Simulation summary

| crystal | case | method | remark | log10 of the rate constant for desorption in s⁻¹ at 200 °C | log10 of the rate constant for desorption in s⁻¹ at 300 °C | log10 of the rate constant for desorption in s⁻¹ at 400 °C |
|---|---|---|---|---|---|---|
| MoOBr$_{4}$ adsorbed on the Si-terminated Mo$_{3}$Si(110) surface | - | detailed balance with unit sticking on rev-vdW-DF2 | this method missed its lab check on binding energies | -21.6 | -14.7 | -9.9 |
| AlCl₃ on Ru(0001) | - | detailed balance with unit sticking on RPBE//rev-vdW-DF2 | the same calculation in rev-vdW-DF2 missed its lab check on binding energies; some starts fell apart, so it may be short-lived | 4.7 | 6.6 | 8.0 |
| SiCl3I adsorbed on Si-terminated hexagonal MoSi2(10-11) | - | detailed balance with unit sticking on r²SCAN+rVV10//rev-vdW-DF2 | the same calculation in rev-vdW-DF2 missed its lab check on binding energies | 11.5 | 12.3 | 12.9 |
| MoO2F2 adsorbed on Mo(110) | - | detailed balance with unit sticking on RPBE//rev-vdW-DF2 | the same calculation in rev-vdW-DF2 missed its lab check on binding energies | -8.3 | -3.8 | -0.7 |
| Si2H6 adsorbed on W(110) | - | detailed balance with unit sticking on RPBE//rev-vdW-DF2 | the same calculation in rev-vdW-DF2 missed its lab check on binding energies; an adsorbate has partly split | -21.9 | -15.0 | -10.1 |
| cyclo[C(CHCH3)CHCHCHCH] adsorbed on Si-terminated NiSi2(111) | - | detailed balance with unit sticking on RPBE//rev-vdW-DF2 | the same calculation in rev-vdW-DF2 missed its lab check on binding energies | 10.2 | 11.7 | 12.7 |
| BH$_{2}$OC(CH$_{3}$)(CHC(CH$_{3}$)(O)) on the (111) surface of nickel | - | detailed balance with unit sticking on optB88-vdW//rev-vdW-DF2 | the same calculation in rev-vdW-DF2 missed its lab check on binding energies | 4.3 | 6.9 | 8.7 |
| adsorbed AlFI$_{2}$ on the Al-terminated γ-TiAl(110) surface | - | detailed balance with unit sticking on rev-vdW-DF2 | this method missed its lab check on binding energies; some starts fell apart, so it may be short-lived | -6.7 | -2.5 | 0.4 |
| SiI$_{3}$OCH(CH$_{3}$)$_{2}$ adsorbed on C54-TiSi$_{2}$(111) with Si termination | - | detailed balance with unit sticking on r²SCAN+rVV10//rev-vdW-DF2 | the same calculation in rev-vdW-DF2 missed its lab check on binding energies | 10.3 | 11.6 | 12.5 |
| SiF$_{3}$I on the mixed nickel/silicon-terminated NiSi (111) surface | - | detailed balance with unit sticking on r²SCAN+rVV10//rev-vdW-DF2 | the same calculation in rev-vdW-DF2 missed its lab check on binding energies | 12.1 | 12.7 | 13.1 |
| Sc(N(CH3)2)3 adsorbed on Al/Sc-terminated Al3Sc(111) | - | detailed balance with unit sticking on optB88-vdW//rev-vdW-DF2 | the same calculation in rev-vdW-DF2 missed its lab check on binding energies | -10.4 | -5.1 | -1.4 |
| Ir(C5H7O2)(CO)$_{2}$ adsorbed on iridium (211) | acac: acetylacetonate | detailed balance with unit sticking on r²SCAN+rVV10//rev-vdW-DF2 | the same calculation in rev-vdW-DF2 missed its lab check on binding energies | -36.0 | -26.6 | -20.0 |